DFT results

At the RPBE level, diffusion of the interstitial C along the (110) twin boundary in MnP-type NiSi (remark: not checked against measurements) shows a segregation energy from the same defect in bulk NiSi (negative if bound) of -0.67 eV.